| crystal | space group | case | method | Abbe value |
|---|---|---|---|---|
| orthorhombic TlCaI3 | No. 63 | gap: HSE06, wavelength: 589, thickness: 500 | an independent-particle absorption spectrum (r²SCAN+rVV10, shifted to HSE06's gap) | 17.3 |
| tetragonal Hf(AsO4)Cl | No. 129 | gap: HSE06, wavelength: 589, thickness: 500 | an independent-particle absorption spectrum (r²SCAN, shifted to HSE06's gap) | 45.6 |
| monoclinic LiLuBr2Cl2 | No. 13 | gap: HSE06, wavelength: 589, thickness: 500 | an independent-particle absorption spectrum (r²SCAN+rVV10, shifted to HSE06's gap) | 35.6 |
| triclinic Li3BiF6 | No. 2 | gap: HSE06, wavelength: 589, thickness: 500 | an independent-particle absorption spectrum (r²SCAN, shifted to HSE06's gap) | 53.0 |